Calculations on an O atom (bonded to 1 In, 1 Ga and 1 Zn; 2.60 Å from the defect) at interstitial H (charge +1; as a hydroxyl; nearest metals Ga at 2.4 Å, Ga at 2.5 Å, Ga at 2.8 Å, Ga at 2.8 Å and In at 3.2 Å) in amorphous In-Ga-Zn oxide (In:Ga:Zn = 2:3:1) with LAK on r²SCAN geometries (remark: such values missed their lab check; a learned potential made the glass) yield a ¹⁷O quadrupole coupling C_Q (eQV_zz/h) of 4.10 MHz.

With r2SCAN, we obtain for an O atom (bonded to 2 In and 1 Ga; to 3 In and 1 Ga without the defect; 2.78 Å from the defect) at interstitial H (charge -1; as a hydroxyl; nearest metals Ga at 2.4 Å, In at 2.4 Å, In at 2.7 Å, Ga at 2.9 Å and In at 2.9 Å) in amorphous In-Ga-Zn oxide (In:Ga:Zn = 5:1:3) (remark: such values missed their lab check; a learned potential made the glass; the structure isn't a minimum in HSE06; metals trap two of the electrons, and in HSE06 such forms are almost never as stable as charge +1; includes a lasting rearrangement of the glass) a ¹⁷O quadrupole coupling C_Q (eQV_zz/h) of 5.22 MHz and an EFG asymmetry parameter η of 0.30.